Task: estimate the ωB97X-D3(BJ) result for the reaction of SiH₂I₂ with SiH₂Cl₂ to form SiHCl₂SiHI₂ and H₂ in the gas phase.
Answer: length of the reacting Si–H bond in the first reactant 1.48 Å, Si-H Mayer BO (reacting bond, reactant 1) 0.94, Hirshfeld charge q_Si in reactant 1 0.24 e, r(H-Si) for the reacting bond of reactant 2 1.47 Å and BO_Mayer(H–Si) of the reacting bond in reactant 2 0.94

Q: What does B3LYP-D4/C-PCM give for the transition state in the aqueous cleavage of the Si-H bond of Si(OH)-H on an edge of a ten-atom cage cut from silicon and capped with H, as on a (100) face (a cluster model of silicon) by HF2⁻ with NH4⁺ (3 further explicit waters, etchant at 1 mol/L, its parts already together, direct path with no adduct; at this point: Si-F forms, Si-H breaks and 2 H transfers)?
A: The internuclear distance of the scissile Si–H bond to the leaving group is 1.867 Å, the magnitude of the imaginary frequency ν‡ is 834 cm-1, the internuclear distance of the nascent Si–F bond is 1.695 Å and the forming bond–leaving group bond angle is 81 degrees.

Task: estimate the ωB97X-D3(BJ) result for the exchange reaction SiH₂I₂(g) + In(CH₃)₃(g) → SiHI₂CH₃(g) + InH(CH₃)₂(g).
Answer: length of the reacting Si–H bond in the first reactant 1.48 Å, Si-H Mayer BO (reacting bond, reactant 1) 0.94, Hirshfeld charge q_Si in reactant 1 0.24 e, r(In-C) for the reacting bond of reactant 2 2.15 Å, BO_Mayer(In–C) of the reacting bond in reactant 2 1.03 and Hirshfeld charge on In in the second reactant 0.60 e

Task: estimate the B3LYP-D4/C-PCM result for the transition state in the aqueous oxidation of the Si-H bond of SiH2(SiH3)-H (a cluster model of silicon) by H2O2 with HCl (3 further explicit waters, etchant at 1 mol/L, its parts already together, one-step oxidation; at this point: Si-O forms, H-O forms, Si-H breaks, O-O breaks and H transfer).
Answer: internuclear distance of the scissile Si–H bond to the leaving group 1.578 Å, magnitude of the imaginary frequency ν‡ 802 cm-1, internuclear distance of the nascent Si–O bond 2.915 Å and forming bond–leaving group bond angle 11 degrees

Task: estimate the B3LYP-D4/C-PCM result for the intermediate in the aqueous oxidation of the Si-H bond of Si-H at a corner of a ten-atom cage cut from silicon and capped with H, as on a (111) face (a cluster model of silicon) by ClO⁻ (3 further explicit waters, etchant at 1 mol/L, multistep oxidation; at this point: adduct).
Answer: internuclear distance of the scissile Si–H bond to the leaving group 1.498 Å, Si-O bond length (entering group) 1.916 Å and angle between the newly formed bond and the leaving-group bond 90 degrees

Task: estimate the ωB97X-D3(BJ) result for the transition state of the gas-phase ligand exchange AlH(CH3)2 + Si(CH3)3(N(CH3)2) → Al(N(CH3)2)(CH3)2 + SiH(CH3)3 (singlet path).
Answer: distance between the Si and H atoms of the bond being made 1.63 Å and Si–H Mayer bond order (forming bond) 0.55

Q: What does B3LYP-D4/C-PCM give for the intermediate in the aqueous oxidation of the Si-H bond of Si(SiH3)(OH)2-H (a cluster model of silicon) by H2SO5 (3 further explicit waters, etchant at 1 mol/L, its parts already together, multistep oxidation; at this point: adduct)?
A: The internuclear distance of the scissile Si–H bond to the leaving group is 1.474 Å.

Q: What does B3LYP-D4/C-PCM give for the second transition state in the aqueous oxidation of the Si-H bond of Si(SiH3)2F-H (a cluster model of silicon) by H2O2 with F⁻ (3 further explicit waters, etchant at 1 mol/L, its parts already together, multistep oxidation; at this point: H-O forms, Si-H breaks, O-O breaks and H transfer)?
A: The internuclear distance of the scissile Si–H bond to the leaving group is 1.604 Å and the magnitude of the imaginary frequency ν‡ is 745 cm-1.

Task: estimate the ωB97X-D3(BJ) result for the transition state of the gas-phase ligand exchange SiH(N(CH3)2)3 + AlCl3 → SiCl(N(CH3)2)3 + AlHCl2 (singlet path).
Answer: Si···H separation in the bond undergoing cleavage 1.92 Å, Si-H Mayer bond order (breaking bond) 0.26, Al···Cl separation in the bond undergoing cleavage 2.19 Å, Al-Cl Mayer bond order (breaking bond) 0.81, distance between the Si and Cl atoms of the bond being made 2.53 Å and Si–Cl Mayer bond order (forming bond) 0.42

Task: estimate the ωB97X-D3(BJ) result for the insertion SiH(CH₃)₃(g) + SiF₂(g) → CH₃Si(CH₃)₂SiHF₂(g).
Answer: length of the reacting Si–H bond in the first reactant 1.49 Å, Si-H Mayer BO (reacting bond, reactant 1) 0.94 and Hirshfeld charge q_Si in reactant 1 0.36 e

Task: estimate the ωB97X-D3(BJ) result for the formation of RhH₂(SiCl₃)(CO)₃ from RhH(CO)₃ and SiHCl₃ by gas-phase oxidative addition.
Answer: d(Si–H) of the broken bond in the product 2.40 Å, Mayer bond order between the formerly bonded Si and H atoms in the product 0.10, new Rh–Si bond length in the product 2.31 Å, Rh–Si Mayer bond order in the product (new bond) 0.88, new Rh–H bond length in the product 1.58 Å and Rh–H Mayer bond order in the product (new bond) 0.79

Q: What does ωB97X-D3(BJ) give for the transition state of the gas-phase silylation SiH2I2 + SiHCl3 → SiHI2SiCl3 + H2 (singlet path)?
A: The Si-H distance (shorter breaking bond) is 1.68 Å, the Si-H Mayer bond order (shorter breaking bond) is 0.43, the Si-H distance (longer breaking bond) is 1.96 Å, the Si-H Mayer bond order (longer breaking bond) is 0.18, the d(Si–Si) of the forming bond is 2.56 Å and the MBO(Si–Si) for the bond being formed is 0.65.

Q: What does B3LYP-D4/C-PCM give for the first transition state in the aqueous cleavage of the Si-H bond of Si(SiH3)2(OH)-H (a cluster model of silicon) by F⁻ with NH4⁺ (3 further explicit waters, etchant at 1 mol/L, its parts already together, associative path; at this point: Si-F forms)?
A: The internuclear distance of the scissile Si–H bond to the leaving group is 1.529 Å, the magnitude of the imaginary frequency ν‡ is 38 cm-1, the internuclear distance of the nascent Si–F bond is 2.068 Å and the forming bond–leaving group bond angle is 176 degrees.

Q: What does ωB97X-D3(BJ) give for the exchange reaction SiH₃N(CH₃)₂(g) + SiF₄(g) → SiH₂FN(CH₃)₂(g) + SiHF₃(g)?
A: The length of the reacting Si–H bond in the first reactant is 1.49 Å, the Si-H Mayer BO (reacting bond, reactant 1) is 0.95, the Hirshfeld charge q_Si in reactant 1 is 0.34 e, the r(Si-F) for the reacting bond of reactant 2 is 1.57 Å, the BO_Mayer(Si–F) of the reacting bond in reactant 2 is 1.20 and the Hirshfeld charge on Si in the second reactant is 0.69 e.

Q: What does ωB97X-D3(BJ) give for the exchange reaction RuH₃(O)F(g) + SiH₄(g) → RuH₄(O)(g) + SiH₃F(g)?
A: The r(Si-H) for the reacting bond of reactant 2 is 1.48 Å, the BO_Mayer(Si–H) of the reacting bond in reactant 2 is 0.96 and the Hirshfeld charge on Si in the second reactant is 0.29 e.

Q: What does B3LYP-D4/C-PCM give for the second transition state in the aqueous cleavage of the Si-H bond of SiH(CH3)2-H (a cluster model of hydrogen-rich SiC or SiCO) by F⁻ (3 further explicit waters, etchant at 1 mol/L, associative path; at this point: Si-H breaks)?
A: The internuclear distance of the scissile Si–H bond to the leaving group is 2.533 Å and the magnitude of the imaginary frequency ν‡ is 175 cm-1.

Task: estimate the ωB97X-D3(BJ) result for the exchange reaction SiF₄(g) + GeH₄(g) → SiHF₃(g) + GeH₃F(g).
Answer: length of the newly formed Si–H bond in the first product 1.46 Å, first-product Mayer bond order for the newly created Si–H bond 0.97, Hirshfeld charge q(Si) in the first product 0.61 e, length of the newly formed Ge–F bond in the second product 1.75 Å, Mayer bond order (MBO) of the newly formed Ge–F bond in the second product 0.92 and net charge on Ge in the second product from Hirshfeld population analysis 0.41 e

Task: estimate the ωB97X-D3(BJ) result for the product complex of the gas-phase ligand exchange SiH2(CH2CH3)(N(CH3)2) + Zn(C2H5)2 → SiH(CH2CH3)2(N(CH3)2) + ZnH(C2H5) (singlet).
Answer: Si-H bond length (bond that breaks during the reaction) 3.52 Å, Si–H Mayer BO (bond cleaved in the reaction) 0.00, Zn-C bond length (bond that breaks during the reaction) 3.77 Å, Zn–C Mayer BO (bond cleaved in the reaction) 0.00, d(Si–C) for the bond formed by the reaction 1.87 Å and Si–C Mayer BO (bond made in the reaction) 1.09

Q: What does ωB97X-D3(BJ) give for the formation of PtH(SiHCl₂)(CH₃)₂(CO) from Pt(CH₃)₂(CO) and SiH₂Cl₂ by gas-phase oxidative addition (remark: the bond is only partly broken in the product)?
A: The d(Si–H) of the broken bond in the product is 1.79 Å, the Mayer bond order between the formerly bonded Si and H atoms in the product is 0.42, the new Pt–Si bond length in the product is 2.31 Å, the Pt–Si Mayer bond order in the product (new bond) is 0.76, the new Pt–H bond length in the product is 1.66 Å and the Pt–H Mayer bond order in the product (new bond) is 0.51.

Task: estimate the B3LYP-D4/C-PCM result for the intermediate in the aqueous cleavage of the Si-H bond of SiH(GeH3)2-H (a cluster model of SiGe) by F⁻ with NH4⁺ (3 further explicit waters, etchant at 1 mol/L, its parts already together, associative path; at this point: adduct).
Answer: internuclear distance of the scissile Si–H bond to the leaving group 1.488 Å, Si-F bond length (entering group) 1.842 Å and angle between the newly formed bond and the leaving-group bond 88 degrees

Q: What does B3LYP-D4/C-PCM give for the intermediate in the aqueous cleavage of the Si-H bond of SiH2(GeH3)-H (a cluster model of SiGe) by F⁻ with NH4⁺ (3 further explicit waters, etchant at 1 mol/L, its parts already together, associative path; at this point: adduct)?
A: The internuclear distance of the scissile Si–H bond to the leaving group is 1.488 Å, the Si-F bond length (entering group) is 1.833 Å and the angle between the newly formed bond and the leaving-group bond is 89 degrees.